First-principles data

When the Cl_O defect in a-In-Ga-Zn-O with a cation ratio of In:Ga:Zn = 2:3:1 is calculated with DFT (r2SCAN) (remark: a learned potential made the glass; not checked against measurements; the sites that gave a value needn't be typical), the standard deviation over sites of the Fermi level, counted upwards from the conduction band minimum, at which the ion takes two electrons and parts into a neutral O vacancy and a distant ion (charge +1) is 0.44 eV.
When a substitutional fluorine impurity (F_O) in amorphous Ga2O3 is calculated with HISS (remark: a learned potential made the glass; not checked against measurements), the standard deviation over sites of the Fermi level, counted upwards from the conduction band minimum, at which the ion takes two electrons and parts into a neutral O vacancy and a distant ion (charge +1) is 0.20 eV.
We ran DFT (r2SCAN) on chlorine substituting for oxygen in amorphous gallium zinc oxide with Ga:Zn = 5:1 (remark: a learned potential made the glass; not checked against measurements) and found that its standard deviation over sites of the Fermi level, counted upwards from the conduction band minimum, at which the ion takes two electrons and parts into a neutral O vacancy and a distant ion (charge +1) is 0.34 eV.
We ran DD-PBE0 on amorphous InGaZnO4 (quenching rate = 3 K/ps) with one O atom replaced by F (remark: a learned potential made the glass; not checked against measurements; some of the neutral vacancies are shallow in r2SCAN, and may ionise in a larger cell) and found that its standard deviation over sites of the Fermi level, counted upwards from the conduction band minimum, at which the ion takes two electrons and parts into a neutral O vacancy and a distant ion (charge +1) is 0.21 eV.